First-principles data

When Se2Br2 (space group P21/c) is calculated with r²SCAN, with a core hole, the mean E_B(Se 3d5/2) with the core hole included is 54.78 eV and the ΔE_B of Se 3d5/2 (max − min over sites) is 0.07 eV.